DFT results

With GGA-PBEsol, we obtain for Zr3Cu (Pm-3m) a ΔH_f of 0.02 eV per atom.

With GGA-PBE, we obtain for HgZn5Se2Te4 (P3m1) (remark: doubtful: it includes the strain energy of another functional's geometry) a ΔH_f of -0.45 eV per atom.

With revPBE+D3(BJ), we obtain for rhombohedral silver bismuth selenide (R-3m) a ΔH_f of -0.28 eV per atom. When AgBiSe2 (P-3m1) is measured, the formation enthalpy is -94.1 kJ/mol (298 K, EMF).

Calculations on GaAlPSb (Pmm2) with GGA-PBEsol yield a ΔH_f of -0.23 eV per atom.

Calculations on CuInSSe (R3m) with GGA-PBEsol yield a ΔH_f of -0.33 eV per atom.

With MACE-MPA-0 (machine-learned potential), we obtain for Ca3LaTaAl3O12 (Amm2) a ΔH_f of -3.14 eV per atom.

Calculations on HfTiTe₄ (P-4m2) with MACE-MPA-0 (machine-learned potential) yield a ΔH_f of -0.43 eV per atom.

With PET-OMat-S (machine-learned potential), we obtain for InB₃N₂P₂ (P3m1) a ΔH_f of -0.04 eV per atom.

Calculations on Ga7P6As (R3m) with GGA-PBE yield a ΔH_f of -0.41 eV per atom.

Calculations on GeSiO₄ (P-42₁m) with GGA-PBE (remark: doubtful: it includes the strain energy of another functional's geometry) yield a ΔH_f of -1.99 eV per atom.

Calculations on CaVF₅ (C2/c) with PBE+U yield a ΔH_f of -3.69 eV per atom.

Calculations on In2GaAlSb4 (Cm) with GGA-PBE yield a ΔH_f of -0.14 eV per atom.

With SevenNet-0 (machine-learned potential), we obtain for Ga₅P₄As (I-4m2) a ΔH_f of -0.41 eV per atom.

Calculations on Nb₂Co₁₂P₇ (P-6) with GGA-PBE yield a ΔH_f of -0.66 eV per atom.

Calculations on KLaZr₂O₆ (I-42m) with SevenNet-l3i5 (machine-learned potential) yield a ΔH_f of -3.13 eV per atom.

Calculations on HMnSe₂ (Cmcm) with PET-OMat-S (machine-learned potential) yield a ΔH_f of -0.25 eV per atom.

With optB88-vdW, we obtain for Hg₄SeTe₂S (P1) (remark: doubtful: it includes the strain energy of another functional's geometry) a ΔH_f of -0.08 eV per atom.

With MACE-MPA-0 (machine-learned potential), we obtain for PbPdO₂ (lead palladium oxide) (Imma) a ΔH_f of -0.93 eV per atom.

With MACE-MPA-0 (machine-learned potential), we obtain for GeNbAsO₆ (P312) a ΔH_f of -1.77 eV per atom.

With AM05, we obtain for TaNiSi (F-43m) a ΔH_f of -0.37 eV per atom.

Calculations on V₆GeAl (Pm-3) with GGA-PBE (remark: doubtful: it includes the strain energy of another functional's geometry) yield a ΔH_f of -0.23 eV per atom.

With GGA-PBE, we obtain for HfTiSi2O8 (I-4m2) a ΔH_f of -2.93 eV per atom.

Calculations on Pt₃Zn₃AlSn (Amm2) with PET-OMAD-S (machine-learned potential) yield a ΔH_f of -0.41 eV per atom.

Calculations on H12CuGeN2O6 (P-1) with rev-vdW-DF2 yield a ΔH_f of -0.88 eV per atom.